| Formula | Symmetry | System | Method | Surface energy per unit area [J/m2] |
|---|---|---|---|---|
| RbH₃P₂O₆ | P1̄ | (110) facet | r2SCAN+rVV10 | 0.42 |